{"formula": "Ga2AgNaTe4", "sg": "#82", "xc": "MACE-MPA-0 (machine-learned potential)", "elastic Debye temperature θD [K]": 143.4}
{"formula": "Be4HgS5", "sg": "#119", "xc": "DFT-r2SCAN", "remark": "without LO-TO splitting", "highest-frequency Γ mode without LO–TO splitting [cm⁻¹]": 638}
{"formula": "Rh7Co", "sg": "#225", "xc": "DFT-r2SCAN", "remark": "not the ground state", "lowest zone-centre optic mode frequency (negative when imaginary) [cm⁻¹]": 117.7}
{"formula": "YNi2In4", "sg": "I4/mmm", "xc": "WC", "atomic volume [Å³ per atom]": 19.3}
{"formula": "Ni6Co2FeMn", "sg": "#6", "xc": "DFT (LDA)", "remark": "doubtful: it includes the strain energy of another functional's geometry", "ΔHf [eV atom⁻¹]": 0.09}
{"formula": "Ni8B3C", "sg": "P422", "xc": "SevenNet-l3i5 (machine-learned potential)", "atomic volume [Å³ per atom]": 8.7}
{"formula": "CrAuO2", "sg": "#63", "xc": "DFT-r2SCAN", "ΔHf [eV atom⁻¹]": -1.59}
{"formula": "AgKCsSb", "sg": "#11", "xc": "DFT-PBEsol", "atomic volume [Å³ per atom]": 36.4}